DFT results

C14 Laves phase KAg$_{2}$, substitutional Rb on the K site, 1 in 12 by HSE06 => density of states within about 0.4 eV of the Fermi energy 0.275 states/eV per atom
Ta$_{2}$Mo$_{2}$S$_{3}$Se$_{5}$ (P3m1), neutral S on the Se site (site 1 of 5), 48-atom cell by r2SCAN+SOC => density of states within about 0.4 eV of the Fermi energy 0.345 states/eV per atom
Hf$_{3}$Zr$_{4}$N$_{7}$ (R3) by mBEEF => density of states within about 0.4 eV of the Fermi energy 0.325 states/eV per atom
Sc2RuCo (P4/mmm), Pd substituting for Co, 1 in 8 by PBEsol => density of states within about 0.4 eV of the Fermi energy 0.679 states/eV per atom
Ti$_{3}$HfCN$_{3}$ (Amm2), neutral native C interstitial, 32-atom cell by WC => density of states within about 0.4 eV of the Fermi energy 0.342 states/eV per atom
Ga$_{3}$AlN$_{2}$Sb$_{2}$ (P1), neutral Sb vacancy (next to 2 Al, 2 Ga and 4 Sb), 32-atom cell by BLYP => density of states within about 0.4 eV of the Fermi energy 0.198 states/eV per atom
Hf6VAs2 (P31m), Ta substituting for Hf (12-fold site), 1 in 18 by r2SCAN+SOC => density of states within about 0.4 eV of the Fermi energy 0.695 states/eV per atom
La$_{4}$BiAs$_{2}$Se (P2/m), substitutional Sb on the Bi site, 1 in 4 by r2SCAN => density of states within about 0.4 eV of the Fermi energy 0.313 states/eV per atom
Zr$_{3}$TiN (R$\bar{3}$m) by PBEsol => density of states within about 0.4 eV of the Fermi energy 0.916 states/eV per atom
MgHfZn$_{11}$ (P$\bar{1}$), substitutional Al on the Zn site (next to 10 Zn), 1 in 22 by HSE06 => density of states within about 0.4 eV of the Fermi energy 0.200 states/eV per atom
Hf3Ge2 (P4/mbm), Na substituting for Ge, 1 in 12 by HSE06 => density of states within about 0.4 eV of the Fermi energy 0.522 states/eV per atom
Nb$_{4}$Sn$_{3}$ (I4/mmm), substitutional Al on the Sn site (14-fold site), 1 in 15 by PBEsol => density of states within about 0.4 eV of the Fermi energy 0.563 states/eV per atom
CaAg$_{3}$Ga$_{2}$ (P6/mmm), neutral Ga vacancy, 36-atom cell by PBEsol => density of states within about 0.4 eV of the Fermi energy 0.391 states/eV per atom
LaPd$_{6}$Si$_{4}$ (P$\bar{6}$m2), substitutional Bi on the Si site (9-fold site), 1 in 12 by optB86b-vdW => density of states within about 0.4 eV of the Fermi energy 0.464 states/eV per atom
La4BiTe7 (P-4m2), neutral Bi-on-Te antisite (site 4 of 5), 24-atom cell by r2SCAN (remark: doubtful) => density of states within about 0.4 eV of the Fermi energy 0.258 states/eV per atom
Ti$_{3}$Ni$_{4}$ (R$\bar{3}$) by BEEF-vdW => density of states within about 0.4 eV of the Fermi energy 0.937 states/eV per atom
Cu$_{2}$GeS$_{3}$ (Imm2), substitutional Si on the Ge site, 1 in 5 by r2SCAN+D3(BJ)-ATM => density of states within about 0.4 eV of the Fermi energy 0.110 states/eV per atom
YRhAl5 (P4/mmm), Cd substituting for Al (12-fold site), 2.5% Cd by HSE06 (remark: doubtful: the k-mesh, or the interpolation on it, may be too coarse) => density of states within about 0.4 eV of the Fermi energy 0.209 states/eV per atom
CoNi$_{2}$Pt$_{2}$ (C2) by SOGGA => density of states within about 0.4 eV of the Fermi energy 1.341 states/eV per atom, spin polarisation near the Fermi level -49.30 %, largest single-site spin moment (m$_{max}$) 1.874 Bohr magnetons
PtNi2Al3 (P4/mmm) by PBEsol => density of states within about 0.4 eV of the Fermi energy 0.403 states/eV per atom
Ba6Pt2Au (P-31m), neutral Pt vacancy, 27-atom cell by HSE06 => density of states within about 0.4 eV of the Fermi energy 0.642 states/eV per atom
La$_{5}$As$_{4}$Sb (Immm) by r2SCAN => density of states within about 0.4 eV of the Fermi energy 0.109 states/eV per atom
CaY$_{2}$ZrP$_{4}$ (P2/m), substitutional Ti on the Zr site, 1 in 4 by vdW-DF2 => density of states within about 0.4 eV of the Fermi energy 0.178 states/eV per atom
BaCa$_{4}$Pd$_{5}$ (P4/mmm) by r2SCAN => density of states within about 0.4 eV of the Fermi energy 0.331 states/eV per atom